Simulation summary

## Li$_{2}$NpSnCl$_{8}$ (space group No. 2)
r2SCAN+U results
first-neighbor distance r(Li–Cl): 2.34 angstrom
first-neighbor distance r(Np–Cl): 2.59 angstrom
first-neighbor distance r(Sn–Cl): 2.77 angstrom

## BaNi$_{2}$SbAs (space group No. 129)
r2SCAN meta-GGA results
absolute value of the nuclear quadrupole coupling constant of antimony: 103 MHz
maximum antimony nuclear quadrupole resonance (NQR) frequency: 31.0 MHz
EFG tensor eigenvalue V$_{zz}$ for As: -13.8 ×10²¹ V/m²
η$_{Q}$(As): 0.00
absolute value of the nuclear quadrupole coupling constant of arsenic: 104 MHz
maximum arsenic nuclear quadrupole resonance (NQR) frequency: 52.0 MHz

## SrLaCuTe3 (space group Cmcm)
r2SCAN+rVV10 results
absolute value of the nuclear quadrupole coupling constant of lanthanum: 5.01 MHz
maximum lanthanum nuclear quadrupole resonance (NQR) frequency: 0.999 MHz
EFG tensor eigenvalue V$_{zz}$ for Cu: -0.93 ×10²¹ V/m²
η$_{Q}$(Cu): 0.37
absolute value of the nuclear quadrupole coupling constant of copper: 4.97 MHz
maximum copper nuclear quadrupole resonance (NQR) frequency: 2.54 MHz

## Y$_{2}$Co$_{2}$SnSiC (space group No. 8)
r2SCAN meta-GGA results
average QTAIM atomic volume of Y: 15.2 Å3
average QTAIM atomic volume of Co: 14.3 Å3
average QTAIM atomic volume of Sn: 25.6 Å3
average QTAIM atomic volume of Si: 20.5 Å3
average QTAIM atomic volume of C: 13.4 Å3

## KMgCoCl$_{6}$ (space group No. 149)
r2SCAN+U+rVV10 results
EFG tensor eigenvalue V$_{zz}$ for K: -1.56 ×10²¹ V/m²
η$_{Q}$(K): 0.01
absolute value of the nuclear quadrupole coupling constant of potassium: 2.27 MHz
maximum potassium nuclear quadrupole resonance (NQR) frequency: 1.14 MHz
EFG tensor eigenvalue V$_{zz}$ for Mg: 0.39 ×10²¹ V/m²
η$_{Q}$(Mg): 0.01

## La$_{3}$Cr$_{2}$C$_{6}$ (space group No. 176)
r2SCAN meta-GGA results
E_above_hull: 0.0 meV/atom
cohesive energy per atom: 6.14 eV per atom
mass density: 6.05 g/cm3

## PbMgNpO$_{6}$ (space group No. 163)
r2SCAN meta-GGA results
largest sphere-integrated spin magnetisation: 1.02 μ_B

## Y4GeAsTe2 (space group P2/m)
r2SCAN+rVV10 results
real permittivity ε′ at 633 nm: 7.7
imaginary part of the dielectric function at 633 nm: 9.0

## Ti$_{3}$VGa$_{2}$C$_{2}$ (space group No. 156)
r2SCAN meta-GGA results
average interband ε₂ between 800 and 2500 nm: 29

## SrLaMnNbO$_{6}$ (space group No. 7)
r2SCAN+U results
second-order elastic constant C$_{11}$: 242 GPa
second-order elastic constant C$_{12}$: 106 GPa
second-order elastic constant C$_{13}$: 113 GPa
second-order elastic constant C$_{22}$: 210 GPa
second-order elastic constant C$_{23}$: 106 GPa
second-order elastic constant C$_{33}$: 225 GPa

## LaAg$_{2}$Zn$_{4}$ (space group No. 139)
r2SCAN meta-GGA results
color coordinate L*: 85
a* coordinate in CIELAB color space: -2
CIELAB b* (+ yellow, − blue): -2
CIELAB chroma C*: 3

## K$_{3}$FeV$_{2}$O$_{8}$ (space group No. 164)
r2SCAN+U results
in-plane electron effective mass m*$_{ab}$: 1.7 m0
electron effective mass along the c axis: 12 m0